La2MnO6Zr (P2_1/c, #14); r²SCAN+U; B0: 150 GPa